Calculated properties

| compound | space group | measured | method | result |
|---|---|---|---|---|
| Tl5Te2I | I4/mcm, no. 140 | - | HSE06 | calculated band gap 0.69 eV |
| aluminum phosphate (AlPO4) | C2, no. 5 | AlPO4 (phase not stated): optical gap 8.1 eV | r²SCAN | calculated band gap 6.34 eV |
| Li2RuZn3 | P-3m1, no. 164 | - | r²SCAN | bulk modulus 87 GPa |
| Cr(OH)F2·H2O | P21, no. 4 | - | r2SCAN+U+rVV10 | formation energy -1.88 eV/atom |